DFT results

formula & space group & system & theory & remark & result & experiment \\
\hline
Al1 As6 Ga5 & Cm & - & revPBE+D3 & - & conduction-band effective mass 0.04 mₑ & - \\
rutile-type zinc(II) fluoride & - & (001) plane strained biaxially by +2.4%, remaining dimensions unchanged & PBE & - & computed direct gap E$_{g}$,dir 3.494 eV & unstrained ZnF2 (P42/mnm): band gap = 7.0 eV \\
Hf2 S1 Se5 Zr1 & P3m1 & - & MACE-MPA-0+D3(BJ) (machine-learned potential) & - & heat of formation -1.4 eV per atom & - \\
Ca2 Si1 Zn3 & R-3m & - & PET-OMAD-S (machine-learned potential) & - & bulk modulus 56 GPa & - \\
In2 Lu1 O6 Sc1 & I-42m & - & r²SCAN & - & heat of formation -2.4 eV per atom & - \\
Bi3 Sb1 & Cm & - & PBE & - & mean atomic volume 36 Å3/atom & - \\
Eu1 Ge2 Zn2 & P4/nmm & applied [110]–[001] shear of +3% & PBE & - & largest atomic spin magnetic moment 6.557 μ_B; strain-induced change in total energy 1.886 meV atom⁻¹; shear stress τ 1.014 GPa & - \\
Co1 Ni1 Si4 & C2/m & biaxially strained by -4.5% in the (010) plane & PBE & - & mean atomic volume 12 Å3/atom & - \\
rock-salt magnesium selenide & - & - & WC & doubtful: it includes the strain energy of another functional's geometry & total energy per atom referenced to the wurtzite (B4) structure -48.74 meV atom⁻¹ & - \\
Al6 Mg4 O12 S1 & I-43m & lattice parameters set to Cd$_{4}$Al$_{6}$O$_{12}$S values & PBE & - & bulk modulus 59 GPa & - \\
B2 In1 N2 Sb1 & Cm & at p = 3 GPa & PBEsol & - & mean atomic volume 14 Å3/atom & - \\
TiSiO4 & F-43m & - & PBEsol & doubtful & lattice parameter a 7.908 Å; mean distance between the titanium site and the 4 closest atoms 1.797 Å & - \\
N2 O3 Ti3 & Cmc2$_{1}$ & - & PBE & - & maximum distance from O to its first-shell neighbors 2.199 Å & - \\
CuGaSSe & Aem2 & - & PET-OMAD-S (machine-learned potential) & - & polycrystalline transverse sound velocity 2.382 km/s; Debye temperature derived from elastic moduli 293.2 K & - \\
ordered Hg$_{0.5}$Zn$_{0.5}$S$_{0.5}$Te$_{0.5}$ & P3m1 & at p = 6 GPa & Stillinger-Weber (force field) & - & mean atomic volume 24 Å3/atom & - \\
Li2TaSbO6 & R3 & - & PBE & - & bulk modulus 136 GPa & - \\